| Formula | Space group | System | Functional | Remark | Result |
|---|---|---|---|---|---|
| single Cu adatom at an Sb-substituted B-type step of Cu(111), with every second edge atom replaced by Sb | - | - | RPBE | the same calculation in r2SCAN+rVV10 missed its lab check on metal adatoms; the adatom is metastable, as it's lower once it enters or rearranges the surface; the added element's arrangement is assumed | step-foot adsorption energy, E_ads = E(slab+atom) − E(slab) − E(atom) -2.612 eV |
| methylated a-SiO2 slab modeling SiOCH, bearing 2.8 Si-CH3 groups and 1.4 OH groups per nm² | - | reaction OH* + tBuCOOH → O2CtBu* + H2O (tBuCOOH = pivalic acid), 10 Pa gas pressure, 1.45 nm² cell | transition-state theory on rev-vdW-DF2//r2SCAN+rVV10 | this method missed its lab check on sticking probabilities; one patch of a glass that a learned potential made; the slab may have a lower form | Arrhenius activation energy for reaction from the adsorbed state (250 °C) 1.01 eV; log10 of the rate constant from the adsorbed state in s⁻¹ at 250 °C 2.3; log10 of the back-reaction rate constant in s⁻¹ at 250 °C 7.6; decadic logarithm of the reaction probability per incident molecule at 250 °C -8.4 |
| gas-phase dissociation Hf(NMe2)2(OMe) → Hf(NMe2)2 + OCH3 | - | - | PBE0-D3(BJ)//ωB97X-D3(BJ) | not checked against measurements | bond dissociation energy at 0 K 4.90 eV |
| amorphous InGaZnO4 of low density (5.53 g/cm³) | - | Zn atom (bonded to 5 O; to 4 O without the defect; 2.61 Å from the defect) at interstitial H (charge +1; as a hydroxyl; nearest metals Zn at 2.6 Å, In at 2.7 Å, In at 2.8 Å, Ga at 3.2 Å and Ga at 3.2 Å) | LAK on r2SCAN geometries | such values missed their lab check; a learned potential made the glass; includes a lasting rearrangement of the glass | QCC C_Q for Zn-67 -22.0 MHz |
| isolated He⁰–La⁰ atom pair | - | most stable electronic state found, E = 0 for the dissociated atoms | scalar-relativistic LDA | not checked against measurements | interatomic potential at 1.4 Å 6.009 eV; interatomic potential at 1.5 Å 3.990 eV; interatomic potential at 1.6 Å 2.596 eV; interatomic potential at 1.8 Å 1.036 eV; interatomic potential at 2 Å 0.405 eV; interatomic potential at 2.2 Å 0.164 eV |
| the gas-phase dissociative ionization e⁻ + SiH2(NCMe) → SiH2⁺ + MeCN + 2 e⁻ | - | NCMe: acetonitrile | PBE0-D3(BJ)//ωB97X-D3(BJ) | not checked against measurements | thermochemical threshold E_th(0 K) 10.01 eV |
| H-covered Si(001)-2×1 with rebonded SB steps | - | reaction H* + H* → H2(g) (recombinative desorption) at the two atoms of the upper terrace's last dimer (Ge-H and Ge-H), 4.73 nm² cell | transition-state theory on HSE06-D3(BJ)//r2SCAN+rVV10 with a ωB97M-V cluster correction | r2SCAN+rVV10 missed its lab check on barriers | log10 of the rate constant in s⁻¹ at 400 °C -3.9; log10 of the rate constant in s⁻¹ at 600 °C 0.2; log10 of the rate constant in s⁻¹ at 800 °C 2.7; log10 of the rate constant in s⁻¹ at 1000 °C 4.5 |
| gas-phase dissociation MoCl2(OEt)⁻ → MoCl2⁻ + OEt | - | - | ωB97M-V//ωB97X-D3(BJ) | not checked against measurements; a structure keeps a stray imaginary mode | 0 K dissociation energy 3.17 eV |
| rock-salt titanium mononitride | - | titanium-site scandium | RPBE | not checked against measurements | elastic dipole P, with P_ij = P δ_ij (positive for expansion of the host) 5.4 eV |
| reaction Ni(iPr-amd)2* → Ni(CH3CH(CH3)NC(CH3)NC(CH3)CH3)(iPr-amd)* + H* on Al/Ni-terminated NiAl(110) precovered with 21.9 Ni per nm² | - | 1.64 nm² cell, iPr-amd: N,N'-diisopropylacetamidinate | optB88-vdW//rev-vdW-DF2 | the same calculation in rev-vdW-DF2 missed its lab check on clean surfaces' barriers; the barrier may be far too high, as the path may not begin at the reactant's lowest pose; the surface itself rearranges | E_a from the adsorbed reactant 1.04 eV; E_a,app (from the gas-phase reactant) -2.90 eV |
| (110)-oriented MgF2 surface | - | ligand transfer F* + Hacac → acac* + HF, which hands acac to a top Mg atom (originally bonded to 5 F), lateral cell area of 1.58 nm² | r2SCAN+rVV10 | not checked against measurements; the product has a lower form | ΔE_rxn (separated reactants → separated products) 0.54 eV; E_des of the gaseous product 0.34 eV |
| elementary step TaF2* + * → TaF* + F* on TaSi2(10-12) with Si termination | - | - | r2SCAN+rVV10//rev-vdW-DF2 | the same calculation in rev-vdW-DF2 missed its lab check | E_a from the adsorbed reactant 0.22 eV |
| Au (gold) | Fm-3m | nickel substitutional | RPBE + defect scattering theory | - | dilute-limit defect resistivity per at.% 0.376 μΩ cm per at.% |
| RuO(cymene) adsorbed on Ru(10-15) | - | cymene: p-cymene | rev-vdW-DF2 | a bond is so stretched that an adsorbate may be little more than its pieces | minimum Ru(ads)-Ru(surf) bond distance 2.50 Å; shortest interfacial C–Ru bond, adsorbate C to surface Ru 2.15 Å; shortest interfacial O–Ru bond, adsorbate O to surface Ru 2.07 Å; largest C-C bond length inside the adsorbate 1.54 Å; Ru-O bond length of the adsorbed species 2.01 Å |
| amorphous TiO2 with 4.1 OH per nm², carrying the product of O-H* + Ru(tmm)(CO)3 → O-Ru(CO)3(tmm·H)* | - | H2 adsorbed, 1.46 nm² cell | optB88-vdW//r2SCAN+rVV10 | not checked against measurements; one patch of a glass that a learned potential made | molecular ΔE_ads (negative for binding) -0.10 eV |
| gaseous IrOCl4 | - | name: tetrachlorooxoiridium | PBE0-D3(BJ)//ωB97X-D3(BJ) | not checked against measurements; lacks the spin-orbit correction | vertical ionisation energy (VIE) 10.31 eV |
| HCl-covered AlN(10-10) (3.2 HCl/nm², initially bare) | - | removal of one surface atom as AlCl3(g), lateral cell area of 0.93 nm² | HSE06//r2SCAN+rVV10 | not checked against measurements; an upper bound | E_rem, lowest value among the sites found, any ligands sourced from the surface 6.89 eV |
| Mo(110) (clean surface) | - | reaction TaCl5 → TaCl2* + Cl* + Cl* + Cl* (in which further bonds part too), 10 Pa gas pressure, 1.12 nm² cell | transition-state theory on rev-vdW-DF2//r2SCAN+rVV10 | this method missed its lab check on sticking probabilities; a higher saddle may lie on the way; an upper limit; no saddle was found | decadic logarithm of the reaction probability per incident molecule at 250 °C 0.0 |
| (100)-oriented HfF4 surface | - | reaction Hf(acnac)* + F* + Hacnac(g) → Hf(acnac)2* + HF(g) (acnac = 4-iminopent-2-en-2-olate) at a top Hf atom (originally bonded to 6 F), lateral cell area of 1.52 nm² | r2SCAN+rVV10 | not checked against measurements; a state may be metastable | ligand uptake energy (negative = exothermic) 0.47 eV |
| interstitial H near the interface of nitrided SiO2 on the polar faces of 4H-SiC | - | 1.0 Å into the amorphous SiO2 from interface 2, the C face, (000-1), of 4H-SiC against nitrided SiO2, bonded to 1 O at charge +1, bonded to 1 O at charge -1 | HSE06 | one site in one model; the H stays a proton, with its electrons on the stack's own atoms | total spin magnetic moment (q = 0) 1 Bohr magnetons; nearest-neighbour distance of the H atom (H–O), q = 0 0.970 Å; IAO-based partial atomic charge on H at total charge 0 0.38 e; largest atomic Hirshfeld spin population, on C, charge state 0 0.61 Bohr magnetons |
| dissociation of adsorbed CH3NCH2 into adsorbed CH3NCH and H on the Al/Sc-terminated Al3Sc(111) surface | - | - | harmonic transition-state theory on optB88-vdW//rev-vdW-DF2 | the same calculation in rev-vdW-DF2 missed its lab check on barriers | decadic logarithm of the forward rate coefficient in s⁻¹ at 200 °C 7.5; decadic logarithm of the forward rate coefficient in s⁻¹ at 300 °C 8.5; decadic logarithm of the forward rate coefficient in s⁻¹ at 400 °C 9.2; log₁₀(k_−1/s⁻¹), reverse step, per site with θ = 1 for each reacting adsorbate, T = 300 °C 8.1; reactive sticking coefficient at 300 °C (log10) 0.0 |
| vacuum-separated HfO2 (111) slab containing 4 cation planes and constructed from the non-centrosymmetric orthorhombic structure (space group Pca2_1) | - | polarization along c, per 45 Å² cell: 4 H2O on each side, 1 H⁺ removed from the positive side and added to the negative side | r2SCAN+rVV10 | not checked against measurements; some molecules are loosely bound and turn easily; sensitive to the arrangement of H; the k-mesh can miss a band edge | ionisation energy of the positively polarised face 6.16 eV; VBM depth below the vacuum level of the negative polar face 5.22 eV |
| dicobalt hexacarbonyl tert-butylacetylene adsorbed on Si(100)-(2×1), with one H on each dimer atom | - | undissociated, 0.42 molecules/nm² | r2SCAN+rVV10 | not checked against measurements | adsorption energy (negative if bound) -0.59 eV |
| atomic Cl adsorbed on diamond(111), with one H on each top C atom | - | coverage 1.14 per nm² | rev-vdW-DF2//r2SCAN+rVV10 | not checked against measurements; the gap nearly closes, so it's sensitive to the cell and method | adsorption energy (negative if bound) -1.30 eV; adsorption energy relative to ½ Cl2 0.12 eV |